Computed values

With r2SCAN, we obtain for Mn7Fe (space group Fm-3m) a magnetic polarization J of 1.19 T and a spin polarisation P(E<sub>F</sub>) of -84 %.